With hybrid DFT (HSE06), we obtain for Sr on Si's site in GeSi3 (P-4m2) (an ordered alloy, on the 2g site with 2 Si + 2 Ge neighbours at a mean 2.38 Å) (remark: this method missed its lab check) a highest stable charge state of 1 e.
Calculations on the reaction [C2HN3]H* + RuO4 → [C2HN3]ORuO2(OH)* at a full inhibitor layer of 1,2,4-triazole (bound by triazole + NH2* → C2H2N3* + NH3; 3.4 per nm²) on amorphous Si3N4 film surface with NH2 and NH site densities of 4.3 and 4.3 nm⁻², respectively (in-plane cell area 1.16 nm²) with r2SCAN+rVV10 (remark: not checked against measurements; its edge-sharing tetrahedra may be unusually reactive; one patch of a glass that a learned potential made; the slab has a lower form) yield a transition-state energy relative to the separated reactants of 0.62 eV, an energy barrier with respect to the adsorbed state of 1.30 eV and a ΔE, separated reactants → adsorbed products of -1.64 eV.
With transition-state theory on r2SCAN+rVV10, we obtain for the reaction Mo(MeCp)(CO)2(NO) → Mo(MeCp)(CO)(NO)* + CO* (Mo(MeCp)(CO)2(NO) = dicarbonyl(methylcyclopentadienyl)(nitrosyl)molybdenum) at a full inhibitor layer of acetylacetone (enol) (bound by Hacac → C5H7O2* + ½ H2; 2.7 per nm²) on bare W(110) surface (1.48 nm² slab cell, gas phase at 10 Pa) (remark: not checked against measurements; from a constrained structure, not a true saddle; the final products' energy is unknown; the top may be a constrained point on the way into the layer; with estimated vibrations) a lg(r_net / s⁻¹) per site, competing pathways excluded, T = 150 °C of -26.7, a lg(r_net / s⁻¹) per site, competing pathways excluded, T = 250 °C of -22.6 and a lg(r_net / s⁻¹) per site, competing pathways excluded, T = 350 °C of -19.8.
With HISS, we obtain for the H2O/2OH defect from one additional water molecule in amorphous In-Ga-Zn-O (cation composition 2:1:1) (at a site beside a void where it rests at charge 0 as two hydroxyls, with O bonded to In at 2.14 Å, In at 2.14 Å, and O bonded to Zn at 2.06 Å, In at 2.12 Å) (remark: a learned potential made the glass; not checked against measurements, and a related check on crystals missed; one site in one model) an energy of two hydroxyls relative to the intact molecule of -0.38 eV.
Calculations on rutile TiO2 codoped with 1 Al_Ti and 1 Ta_Ti per 8 f.u. (most stable candidate in the search, +2% biaxially strained (001) layer with Cm symmetry, rutile prototype axes with b ≥ a) with DFT (PBEsol) (remark: the same calculation in PBEsol on the r2SCAN+rVV10 structure missed its lab check) yield an electronic contribution to the permittivity along a of 6.10, an optical dielectric constant along the b axis of 6.10 and an ε^∞_cc of 7.38.
With DFT (r2SCAN), we obtain for Re on Zr's site in monoclinic ZrO2 (P21/c) (net spin 1 μB at charge -2 and 0 μB at charge -3) (remark: one charge is never the lowest (negative U); the spin is unsure; a lower electronic state was found; such energies were too low in their lab check) a vertical photoionisation energy for electron release from charge state -3 of 1.06 eV.
With HSE06 on r2SCAN geometries, we obtain for an O atom (bonded to 4 In at 2.13 to 2.25 Å) in amorphous In-Ga-Zn oxide (In:Ga:Zn = 10:1:1) (defect-free, quenched sample 1) (remark: such values missed their lab check; a learned potential made the glass; the sign means little, as η is near 1) a nuclear quadrupole coupling constant C_Q of ¹⁷O of 2.79 MHz.
Calculations on α-Pd3Nb ((111) surface orientation, in-plane transport direction orthogonal to [1-10], no grain boundaries, purely diffuse surface scattering) with r2SCAN + a Boltzmann size-effect model (remark: not checked against measurements; its bulk resistivity comes from a calculation that missed its lab check) yield a square-wire resistivity at 295 K and 5 nm linewidth of 65.8 μΩ-cm, a square-wire resistivity at 295 K and 10 nm linewidth of 42.2 μΩ-cm and a square-wire resistivity at 295 K and 20 nm linewidth of 30.0 μΩ-cm.
With HSE06 on r2SCAN geometries, we obtain for heavily doped SiGe (F-43m) with 3.12% substitution of Si by Bi ([Bi] = 7.3×10²⁰ cm⁻³) (ordered alloy supercell, periodic charge-neutral doping, pristine r2SCAN lattice constants, SOC not included) (remark: this method missed its lab check; the Fermi level is uncertain) an EF − EV of 1.236 eV.
Calculations on the reaction H2* + Br* → HBr* + H* on Si-terminated Mo3Si(110) with rev-vdW-DF2 (remark: this method missed its lab check; the top lies below the separated reactants or products) yield a barrier height from the separately adsorbed reactants of 1.17 eV.
Calculations on isolated Ru_ad on Ti(0001) (biaxial tension, ε = 1.5%) with r2SCAN+rVV10 (remark: not checked against measurements) yield a minimum activation energy for surface diffusion by hopping of 0.193 eV.
With HSE06-D3//r2SCAN+rVV10, we obtain for HF adsorbate on a clean amorphous InGaZnO4 substrate (molecular adsorption, coverage 0.86 nm⁻²) (remark: not checked against measurements; one small patch, and a learned potential made the glass; at best metastable, as a reacted form is lower in r2SCAN+rVV10) an adsorption energy, negative when adsorption is favourable of -0.71 eV.
Calculations on gaseous Fe(dmbd) (name: (2,3-dimethylbutadiene)iron) with binary-encounter-Bethe (BEB) theory on Hartree-Fock orbitals with an ωB97M-V threshold (remark: not checked against measurements; its ionization threshold is unsure; Hartree-Fock's electronic state may differ from DFT's) yield a maximum total electron ionization cross section σ_max of 18.1 Å² and an electron energy at which the ionization cross section peaks of 74 eV.
Calculations on a Ga atom (neighbours O at 1.82, 1.82, 1.83 and 1.90 Å; nearest metal In at 2.90 Å) in amorphous In-Ga-Zn oxide (In:Ga:Zn = 1:1:2) (defect-free, quenched sample 4) with r2SCAN ΔSCF (remark: not checked against measurements; a learned potential made the glass) yield a core-electron binding energy shift ΔCEBE of Ga 2p from the Ga mean in the defect-free film of -0.33 eV.
With DFT (r2SCAN), we obtain for N on O's site next to Sc on Hf's site in monoclinic HfO2 (P21/c) (charge +1, at a 3-fold site of O, C1 symmetry, atom: the defect's N, with 1 O, 1 Sc and 1 Hf as neighbours) an Einstein frequency along the stiffest axis (all other atoms fixed) of 753 1/cm, a middle principal Einstein frequency of the atom with the rest of the lattice held fixed of 548 1/cm and a lowest principal Einstein frequency of the atom with the rest of the lattice held fixed of 328 1/cm.
With DFT (r2SCAN), we obtain for a Ga atom (bonded to 5 O; 3.99 Å from the defect) at interstitial H (charge +1; as a hydroxyl; nearest metals Ga at 2.3 Å, Zn at 2.5 Å, Ga at 2.5 Å, Ga at 2.5 Å and Zn at 2.8 Å) in amorphous InGaZnO_x (In/Ga/Zn molar ratio 1/4/1) (remark: such values missed their lab check; a learned potential made the glass) a gallium-71 quadrupolar coupling C_Q of -16.9 MHz and an asymmetry parameter η of the electric field gradient tensor of 0.74.
Calculations on a shorted capacitor of polar (Pca21) Hf0.5Zr0.5O2 (111) between Au(111) electrodes (6 cation planes thick, ordered alloy, fcc Au strained to fit the film, abrupt single-domain model, polarization counted from cubic fluorite) with r2SCAN+rVV10 (remark: not checked against measurements; the electrode is strained by up to 7.2%; an electrode reconstructed) yield an out-of-plane zero-field polarization of the structure at the film center, relative to cubic fluorite of 28.0 μC cm⁻², an electric displacement field at the center of the film of 26.8 μC cm⁻² and a mid-film strain along the film normal, referenced to bulk with identical in-plane lattice constants of -0.1 %.
With ωB97X-D3(BJ), we obtain for gaseous InHMe⁺ (singlet, cation of: hydrido(methyl)indium) a Hirshfeld charge q(In) of 0.99 e, a Hirshfeld (stockholder) charge of the terminal H directly attached to the central In of -0.03 e and a net Hirshfeld charge on the Me ligand of 0.04 e.
Calculations on an O atom (bonded to 4 Zn at 1.89 to 2.08 Å) in amorphous InGaZnO_x (In/Ga/Zn molar ratio 1/1/4) (quenched, defect-free, sample ID 2) with DFT (r2SCAN) (remark: such values missed their lab check; a learned potential made the glass) yield a nuclear quadrupole coupling constant C_Q of ¹⁷O of -1.00 MHz and an asymmetry parameter η of the electric field gradient tensor of 0.82.
With DFT (PBEsol), we obtain for polar orthorhombic HfO2 (space group 29) with cation-site Sr at 3.12% and compensating O vacancies on 1.56% of the O sublattice (epitaxially strained to the (001) plane of the polar phase at +3% biaxial strain, in its own lowest-energy orientation, single Hf31SrO63 SQS) (remark: not checked against measurements) a short lattice constant of the pseudocubic cell of 4.940 Å, a second-longest pseudocubic lattice parameter of 5.174 Å and a max(apc, bpc, cpc) of 5.397 Å.
Calculations on P in place of one Ir atom 0.8 Å below the Si-terminated IrSi(011) surface (axes b < a < c, P relaxes off the site) with BEEF-vdW on rescaled rev-vdW-DF2 geometries (remark: the same calculation in rev-vdW-DF2 missed its lab check on pure metals; metastable, as the impurity lies lower away from the site; reference state: a whole plane shifted sideways, so it may depend on the slab's size) yield a segregation energy relative to the equivalent site 3.5 Å below the surface (negative if this site is favored) of -0.79 eV.
Calculations on an O atom (bonded to 1 Ga and 2 Zn; to 2 Ga and 2 Zn without the defect; 2.59 Å from the defect) at an O vacancy holding one H (charge -1; as H on metal; the missing O was bonded to 2 Ga and 2 Zn; nearest metals Ga at 1.4 Å, Ga at 1.7 Å, Ga at 2.1 Å, Ga at 3.0 Å and Ga at 3.6 Å) in gallium zinc oxide (amorphous, 5 Ga per 1 Zn) with DFT (r2SCAN) (remark: not checked against measurements; a learned potential made the glass; metals trap two of the electrons, and in HSE06 such forms are almost never as stable as charge +1; without the cell's charged background, about 0.2 eV higher per unit of positive charge; with the core hole its sign may differ) yield an initial-state O 1s core-level binding energy shift relative to the O average in the defect-free film of -0.97 eV and an initial-state oxygen 1s core-electron binding energy minus that of the same atom without the defect of -0.44 eV.
With r2SCAN with HSE06 band edges + a polaron self-interaction correction, we obtain for Mg replacing Dy (MgDy) in Dy2O3 (#206) (Wyckoff 8a site, 6-fold coordinated by O, mean neighbour distance 2.28 Å) (remark: such peaks were too low in GaN; this method missed its lab check on levels) an emission maximum assuming radiative electron capture by a center of charge 0 of 3.11 eV.
With r2SCAN+rVV10, we obtain for the reaction Si-O + HF → Si-F + H-O of one molecule with one Si-O bond in amorphous phase of Si2N2O (attack on Si bonded to 3 O and 1 N, cleaving one 1.63 Å bond to O that bridges 2 Si at 120°, site chosen for low TS energy) (remark: this method missed its lab check on reaction energies; a learned potential made the glass; the attacked bond doesn't fully break) an energy of reaction from the separated gas molecule and glass, negative when energetically favored of -1.10 eV.
Calculations on the reaction Si2H6(g) → SiH3* + SiH3* (dissociative adsorption; SiH3 goes to the Ge atom and SiH3 to the Si atom) at neighbouring atoms of two dimers in one row (bare Si and bare Ge) on otherwise H-terminated Si(001)-(2×1) (in-plane supercell area 2.36 nm²) with transition-state theory on rev-vdW-DF2//r2SCAN+rVV10 (remark: r2SCAN+rVV10 missed its lab check on barriers) yield a log10 of the rate in s⁻¹ per unoccupied site for gas-phase reactant at 1 Torr crossing the barrier at 400 °C of 3.3, a log10 of the rate in s⁻¹ per unoccupied site for gas-phase reactant at 1 Torr crossing the barrier at 600 °C of 3.0, a log10 of the rate in s⁻¹ per unoccupied site for gas-phase reactant at 1 Torr crossing the barrier at 800 °C of 2.8, a log10 of the rate in s⁻¹ per unoccupied site for gas-phase reactant at 1 Torr crossing the barrier at 1000 °C of 2.7, a log10 of the rate constant in s⁻¹ from the adsorbed state at 400 °C of 9.1 and a log10 of the rate constant in s⁻¹ from the adsorbed state at 600 °C of 9.8.
With HSE06 ΔSCF on r2SCAN geometries, we obtain for a defect pair of Ge replacing Si and S replacing O (GeSi–SO) in α-quartz SiO2 (#154) (charge 0, atom: Ge with 3 O at 1.74 to 1.75 Å and 1 S at 2.14 Å, part of the defect) (remark: such values missed their lab check) a Ge 2p core-level binding energy shift relative to substitutional Ge on the Si site in charge state 0 of -0.41 eV.
Calculations on sphalerite-type AlN with Zn and Si occupying 12.5% and 12.5% of the cation sublattice, respectively (unstressed, disorder represented by a single Al36Zn6Si6N48 quasirandom cell) with DFT-LDA (remark: not checked against measurements) yield an a-axis lattice parameter of 4.336 Å.
With ωB97M-V//ωB97X-D3(BJ), we obtain for gaseous Fe(OH) (name: hydroxoiron) (remark: not checked against measurements; a ground state's spin is unsure) a vertical IE of 7.55 eV, an adiabatic ionization energy (AIE) of 7.44 eV, an EA_vert of 1.22 eV and an adiabatic EA of 1.30 eV.
With ωB97M-V//ωB97X-D3(BJ), we obtain for gaseous Mo(SiH3)F5 (name: pentafluoro(silyl)molybdenum) (remark: not checked against measurements) a vertical IE of 10.71 eV, an adiabatic ionisation energy to the rearranged cation of 6.68 eV, an EA_vert of 2.86 eV, an adiabatic EA of 3.64 eV and a vertical detachment energy (VDE) of the anion of 4.37 eV.
With binary-encounter-Bethe (BEB) theory on Hartree-Fock orbitals with an ωB97M-V threshold, we obtain for gaseous PO (name: phosphorus monoxide) (remark: not checked against measurements) a total ionisation cross section σ_ion for 10 eV electrons of 0.176 Å², a total ionisation cross section σ_ion for 12 eV electrons of 0.389 Å², a total ionisation cross section σ_ion for 15 eV electrons of 0.739 Å², a total ionisation cross section σ_ion for 20 eV electrons of 1.68 Å², a total ionisation cross section σ_ion for 30 eV electrons of 3.09 Å² and a total ionisation cross section σ_ion for 50 eV electrons of 4.23 Å².
Calculations on interstitial N at the asymmetric 70° grain boundary (10 -6 -4 1)/(8 -6 -2 -9) in hcp Ru (site ranked 16 of 130 from the most stable by a learned potential, 0.99 solute atoms per nm²) with RPBE (remark: not checked against measurements) yield an impurity segregation energy from the most stable site in the ruthenium bulk (negative if the impurity is bound) of -1.43 eV.
Calculations on the reaction La* + SiCl4(g) → [1 Si in La's place, with 1 Cl adsorbed]* + LaCl3(g) at a top La atom (originally bonded to 6 O) on hexagonal La2O3(0001) with no adsorbed species (1.20 nm² slab cell) with HSE06-D3(BJ)//r2SCAN+rVV10 (remark: not checked against measurements) yield a reaction energy of the conversion of -1.34 eV.